{"formula": "BeICl", "sg": "C2/c, monoclinic", "xc": "r²SCAN+rVV10", "formation energy [eV per atom]": -1.16}
{"formula": "AlNaI₄", "sg": "P2₁2₁2₁, orthorhombic", "xc": "r²SCAN+rVV10", "formation energy [eV per atom]": -1.00}
{"formula": "W₂LiNa₃O₈", "sg": "P1, triclinic", "xc": "r²SCAN+rVV10", "formation energy [eV per atom]": -2.32}
{"formula": "CaNa₄Sb₂", "sg": "R3̄m, rhombohedral", "xc": "r²SCAN+rVV10", "formation energy [eV per atom]": -0.69}
{"formula": "Na₅C₂N₇", "sg": "I4/mmm, tetragonal", "xc": "r²SCAN+rVV10", "formation energy [eV per atom]": -0.49}
{"formula": "LiScSe2", "sg": "I41/amd", "xc": "DFT-r2SCAN", "formation energy [eV per atom]": -1.80}
{"formula": "SrO", "sg": "P63/mmc", "xc": "DFT-r2SCAN", "formation energy [eV per atom]": -2.89, "experiment": "SrO (Fm-3m): formation enthalpy -588.1 kJ/mol"}
{"formula": "HfZnF₆", "sg": "R3̄, rhombohedral", "xc": "DFT-r2SCAN", "formation energy [eV per atom]": -3.51}
{"formula": "CsOH", "sg": "P3m1, trigonal", "xc": "DFT-r2SCAN", "formation energy [eV per atom]": -1.34, "experiment": "CsOH (Cmcm): formation enthalpy -100.2 kcal/mol (298 K)"}
{"formula": "NbAs", "sg": "P4₂mc, tetragonal", "xc": "DFT-PBEsol", "formation energy [eV per atom]": -0.75}
{"formula": "Ag₃IrC₆N₆", "sg": "P3̄1m, trigonal", "xc": "DFT-r2SCAN", "formation energy [eV per atom]": 0.29}
{"formula": "NbCuBr₃Cl₃", "sg": "R3, rhombohedral", "xc": "r²SCAN+D4", "formation energy [eV per atom]": -1.08}
{"formula": "BaMn2As2", "sg": "I4/mmm", "xc": "r²SCAN+rVV10", "formation energy [eV per atom]": -1.00}
{"formula": "YbCl2", "sg": "Pnnm", "xc": "DFT-r2SCAN", "formation energy [eV per atom]": -2.61, "experiment": "YbCl2 (Pbca): formation enthalpy -191.1 kcal/mol, or -2.762 eV/atom (298 K)"}
{"formula": "SbOCl", "sg": "C2/m", "xc": "DFT-r2SCAN", "formation energy [eV per atom]": -1.28, "experiment": "SbOCl (monoclinic, P21/c): formation enthalpy -374 kJ/mol"}
{"formula": "LiBH₄", "sg": "P4₂/nmc, tetragonal", "xc": "DFT-r2SCAN", "formation energy [eV per atom]": -0.34, "experiment": "LiBH4 (Pnma): formation enthalpy -186.6 kJ/mol (298 K)"}
{"formula": "PbSrLi₂", "sg": "Fm3̄m, cubic", "xc": "DFT-r2SCAN", "formation energy [eV per atom]": -0.51}
{"formula": "Rb₂O₂H(OH)·H₂O", "sg": "Pm, monoclinic", "xc": "r²SCAN+rVV10", "formation energy [eV per atom]": -1.12}
{"formula": "AuSbTe", "sg": "Pca21", "xc": "r²SCAN+D4", "formation energy [eV per atom]": -0.09}
{"formula": "NaReP2", "sg": "P63/mmc", "xc": "r²SCAN+rVV10", "formation energy [eV per atom]": -0.48}
{"formula": "Na2Zn", "sg": "Pnma", "xc": "r²SCAN+rVV10", "formation energy [eV per atom]": 0.10}
{"formula": "Tl₂Hg₂Sm₃Na₂", "sg": "I4/mmm, tetragonal", "xc": "DFT-r2SCAN", "formation energy [eV per atom]": -0.40}
{"formula": "Sn₄PtPd", "sg": "P4/mmm, tetragonal", "xc": "DFT-r2SCAN", "formation energy [eV per atom]": -0.39}
{"formula": "BiSiTe₃", "sg": "R3̄, rhombohedral", "xc": "rev-vdW-DF2", "formation energy [eV per atom]": -0.16}
{"formula": "SnHf₂B₂", "sg": "P6̄m2, hexagonal", "xc": "DFT-r2SCAN", "formation energy [eV per atom]": -0.80}
{"formula": "InBi₂NaO₆", "sg": "R3, rhombohedral", "xc": "DFT-r2SCAN", "formation energy [eV per atom]": -1.38}
{"formula": "Li3N", "sg": "P6/mmm", "xc": "DFT-r2SCAN", "formation energy [eV per atom]": -0.45, "experiment": "formation enthalpy -39.42 kcal/mol (298.15 K, weighted mean of two determinations, solution calorimetry)"}
{"formula": "chalcopyrite LiInTe2", "sg": "I-42d", "xc": "r²SCAN+rVV10", "formation energy [eV per atom]": -0.75}
{"formula": "PbTl₂Sc₆Y₃C₃", "sg": "C2/m, monoclinic", "xc": "DFT-r2SCAN", "formation energy [eV per atom]": -0.71}
{"formula": "NaGeP", "sg": "R3m, rhombohedral", "xc": "r²SCAN+rVV10", "formation energy [eV per atom]": -0.36}
{"formula": "ZnPd₅Mg₂B₂", "sg": "P4/mbm, tetragonal", "xc": "DFT-r2SCAN", "formation energy [eV per atom]": -0.47}
{"formula": "PdSrO₂", "sg": "P4/mmm, tetragonal", "xc": "DFT-PBEsol", "formation energy [eV per atom]": -1.68}